Calculated properties

Calculations on manganese fluorotitanate in Fm-3m with RS-DDH yield a calculated band gap of 5.1 eV.

With optB88-vdW, we obtain for CdAlF5 in Immm an electron effective mass of 0.56 electron masses.